DFT results

With r2SCAN meta-GGA, we obtain for CuK2C2O6 [Fdd2, no. 43] (under 9 GPa) a net magnetic moment of 0.09 μB per atom.
Calculations on cubic calcium metasilicate perovskite [Pm-3m, no. 221] (under 6 GPa) with DD-r²SCANH yield a calculated band gap of 7.74 eV.
With PET-OMAD-S (machine-learned potential), we obtain for Cu2InGaSe4 [I-4] a shear modulus (Hill average) of 8.52 GPa, a Young's modulus (Hill average) of 22.86 GPa, an elastic constant C11 of 42.46 GPa, an elastic constant C12 of 32.20 GPa, an elastic constant C13 of 12.10 GPa and an elastic constant C33 of 30.89 GPa.
With PBEsol+D3(BJ), we obtain for HgCd5S3Se3 [P3m1, no. 156] (remark: doubtful: it includes the strain energy of another functional's geometry) a formation energy of -0.49 eV per atom.
Calculations on monoclinic HfO2 [P21/c] with DFT (PBEsol) yield a mean electron effective mass of 1.26 electron masses.
Calculations on HfTiCoIn [P4mm] (+2% uniaxial strain along [110]) with SevenNet-l3i5 (machine-learned potential) yield an energy relative to the unstrained cell of 1.695 meV/atom and a uniaxial stress, positive in tension of 1.539 GPa.
Calculations on Sc2GaF9 [P-3m1] (-1.2% uniaxial strain along [0001]) with PET-MAD-S 1.6+D3(BJ) (machine-learned potential) yield a volume of 15.2 Å³ per atom.
Calculations on ordered Zn0.25Cd0.75Te [Pm-3m, no. 221] with DFT (PBEsol) yield a bulk modulus of 58 GPa.
Calculations on AlAuNb [P63/mmc, no. 194] with HSE06 hybrid DFT yield a formation energy of -0.33 eV per atom.
Calculations on ScGeTaO6 [P42nm] with DFT (PBEsol) yield a static dielectric constant of 24.8.
With HSE06 hybrid DFT, we obtain for Al2GeS [I-42d, no. 122] (under 6 GPa) a calculated band gap of 1.62 eV.
Calculations on ilmenite-type lithium niobate with mBEEF (remark: doubtful) yield a mean electron effective mass of 2.21 electron masses.
With HLE16, we obtain for C16H11N3 [P-1] (at 3 GPa) a hole mass (harmonic mean over directions) of 2.508 m_e.
With r2SCAN meta-GGA, we obtain for La2NiPtO6 [C2/m] (spins parallel) a net magnetic moment of 0.20 μB per atom.
With SevenNet-0 (machine-learned potential), we obtain for Hf5Ga3 [P63/mcm] (+1.6% biaxial strain in the (0001) plane) an energy relative to the unstrained cell of 3.994 meV/atom and a mean in-plane stress, positive in tension of 1.800 GPa.
With RPA@PBEsol, we obtain for Pd2CoFe [P3m1, no. 156] (remark: doubtful: it includes the strain energy of another functional's geometry) a formation energy of -0.03 eV per atom.